DFT results

fluorine-passivated α-Al2O3(0001) with 15.3 fluorine atoms per nm², reaction Al(SCH3)2* + F* → Al vacancy + AlF(SCH3)2(g) at a top Al atom (originally bonded to 3 O and 3 F), 1.37 nm^2 surface supercell by r2SCAN+rVV10 (remark: not checked against measurements; a state may be metastable) → etch product desorption energy 2.65 eV
sphalerite-structure GaN:(Ca,Ge) with 4.17 at.% Ca and 4.17 at.% Ge relative to all cations, unstressed, disorder represented by a single Ga44Ca2Ge2N48 quasirandom cell by r2SCAN+rVV10 → effective coordination of N atoms 3.9, average bond length of N 1.947 Å
TS for gas-phase activation of CH4 by Mo(CH2CHCHCH2)2 via oxidative addition to form MoH(CH2CHCHCH2)2(CH3), triplet pathway by ωB97X-D3(BJ) → breaking carbon–hydrogen bond distance 1.65 Å, MBO(C–H) for the breaking bond 0.23, d(Mo–C) of the forming bond 2.25 Å, forming-bond Mo-C Mayer BO 0.78, d(Mo–H) of the forming bond 1.69 Å, forming-bond Mo-H Mayer BO 0.59
perovskite BaTiO3 with 1 substitutional Al_Ti and 1 interstitial H in 8 formula units, stress-free P1 cell, most stable ordering found, pseudocubic frame with a ≤ b ≤ c by PBEsol (remark: not checked against measurements; the cell is polar, so this may be a frozen ferroelectric's response; includes local shifts around the defects) → ionic dipole moment per unit volume from formal charges 19.9 μC cm⁻²
ruthenium dioxide [P4_2/mnm, no. 136], rutile-type, pulled along [110] with all other stress components at zero by r2SCAN → tensile modulus at low strain 466 GPa
near-interface Si vacancy, HfO2/SiO2 on (110) Si, interface 1: upper (110) face of Si next to SiO2, distance into Si: 4.4 Å, site coordination: 4 Si by HSE06 (remark: one site in one model; shallow levels aren't counted; a nearby site is lower; a lower state of another sort isn't counted) → stable charge state q for EF = EV (Si) 1 e, stable defect charge at the n-type limit of the Si gap (EF = E_CBM) -2 e
hafnium [P6_3/mmc, no. 194], substitutional La by RPBE on r2SCAN geometries (remark: not checked against measurements) → solution energy of La relative to bulk La 1.09 eV
Mg1 Se8 Zn7 [F-43m, no. 216], Mo interstitial, chemically ordered alloy by r2SCAN (remark: the spin is unsure; a lower state may be missing) → Mo site-projected magnetic moment inside the PAW augmentation sphere, defect charge +1 0.83 μB
SiH2Cl on CoSi2(111), Si termination, precovered with 3.4 (EtCp) per nm², cell cross-section 1.49 nm^2 by optB88-vdW//rev-vdW-DF2 (remark: the same calculation in rev-vdW-DF2 missed its lab check on clean surfaces; the layer has a lower arrangement that the search missed) → ΔEf (vs. SiH4(g), HCl(g), H2(g)) -1.04 eV
trisilylamine adsorbed on hydroxylated wurtzite ZnO(0001), with 5.6 bridging OH per nm², coverage 0.92 per nm², reacted: split into Si3NH8 (on O and Zn) and H (on Zn), 2 Si-H bonds opened and 1 Si-H bond formed by RPBE-D3//r2SCAN+rVV10 (remark: not checked against measurements; the slab has an unscreened polarization field; other products may be lower) → reaction energy for chemisorption from the gas, with reaction at the surface (negative = exothermic) -2.53 eV
cyclo[C(CH3)(SiH)CHCHCHCH](ads) → MeCp(ads) + SiH(ads) on ZrSi2(021) with Si termination (c < a < b setting) by RPBE//rev-vdW-DF2 → activation barrier relative to the adsorbed reactant 0.24 eV
face-centered cubic gold, Nb–vacancy pair moving on the Au sublattice, path: the lowest for long-range travel by PBEsol (remark: this method missed its lab check) → activation volume for migration (positive when the barrier increases with pressure) 2.8 Å3, strain derivative of the migration barrier for biaxial strain in the (111) plane (tensile positive), minimum over orientations -23 meV/%, dE_m/dε for in-plane biaxial strain, (111) plane (ε > 0 in tension, max. over orientations) -16 meV/%, lowest (signed) strain coefficient of the migration energy among orientations, under uniaxial tension along [100] -70 meV/%, maximum strain derivative of the migration barrier over orientations, uniaxial stress along [100] (tensile strain positive) 32 meV/%